Crystal, Symmetry, Functional, E − E(P4/mbm) [meV per atom]
orthorhombic SrHfO3, Pnma, MACE-MPA-0 (machine-learned potential), -13.72